formula & space group & case & functional & remark & result \\
\hline
Ge2Se5 & C2/m & - & PET-OMat-S (machine-learned potential) & - & volume 27.6 A^3/atom \\
titanium nitride bromide (TiNBr) & #166 & -0.75% (0001) biaxial strain & r2SCAN+D3(BJ) & - & effective mass of electrons 1.25 mₑ \\
Cr$_5$Y$_3$O$_{12}$ & #230 & - & r2SCAN & - & density ρ 5.031 g/cm3; average distance from each atom to its closest neighbor 1.945 angstrom; lattice parameter a 12.38 angstrom; mean first-shell distance at the Cr site 1.937 angstrom \\
Ba5Bi2OSe & P4/mmm & - & TPSSh & - & theoretical smallest direct gap 0.987 eV; median optical transition energy 3.892 eV \\
In$_2$AgLiSe$_4$ & #40 & - & HSE06 & - & theoretical E$_{gap}$ 0.24 eV \\
Ru$_5$Mo$_2$Nb$_3$ & #123 & - & MACE-MPA-0 (machine-learned potential) & - & E$_f$ -0.05 eV per atom \\
Al$_5$Rh$_4$Nb & #123 & - & LDA & - & volume 13.5 A^3/atom \\
HfInNaF$_6$ & #149 & +3% (10$\bar{1}$0) biaxial strain & r2SCAN & doubtful & direction-averaged hole mass m$_h$ (harmonic mean) 1.854 mₑ \\